At the DFT (r2SCAN) level, CdSiSbAs in I2_12_12_1 shows a hole effective mass (harmonic mean over directions) of 0.108 mₑ, an arithmetic mean of the Voigt and Reuss shear moduli of 28.97 GPa, a Hill-averaged Young's modulus of 74.54 GPa, a ν_VRH of 0.287, an aggregate compressional wave velocity V_P of 4.330 km/s and a v_t (polycrystal) of 2.368 km/s.
According to AM05, the neutral O_i defect in Ru5CuAl6 in Immm (24-atom cell) has a density of electronic states g(E) within roughly 0.4 eV on either side of the Fermi level of 0.473 states/eV per atom.
At the HISS level, Ca4Ag3Bi in R-3m shows a theoretical bandgap of 0.0 eV.
At the DFT-PBEsol level, SnPb4Si in Cm shows a density of electronic states g(E) within roughly 0.4 eV on either side of the Fermi level of 0.237 states/eV per atom.
According to DFT (LDA), a (101) slab of Ir4Al in I4/m (9.7 Å film) (remark: doubtful: it includes the strain energy of another functional's geometry) has a γ_surf of 3.3 J/m².
According to r²SCAN+D3(BJ)-ATM+SOC, the Se_Te defect (site 2 of 2) in In4SbTe3 in I4/mmm (1 in 12) (remark: doubtful: it includes the strain energy of another functional's geometry) has an energy of substitution of -0.3 eV.
According to DFT (r2SCAN), MnNi5 in Cmmm has a V/N of 11 Å3/atom.
According to DFT (LDA), the Ta_Nb defect in RbNbAsO5Cl in P4/nmm (1 in 4) has a theoretical largest spacing between adjacent energy levels near the Fermi level of 3.308 eV and a theoretical electronic gap between occupied and empty levels of 3.308 eV.
According to DFT (r2SCAN), the Zr_Mo defect in 2H-molybdenum diselenide (1 in 8) (remark: doubtful: it includes the strain energy of another functional's geometry) has an energy of substitution of -0.7 eV.
At the DFT (LDA) level, a (11-20) slab of Ge5Si4C in R3m (7.6 Å film) shows an electron affinity χ of 4.7 eV.
According to DFT (r2SCAN), Ti4C2SbP in P-6m2 has a theoretical bandgap of 0.0 eV.
According to DFT (r2SCAN), BaPb4Se5 in Immm has an E_form of -1.0 eV atom⁻¹.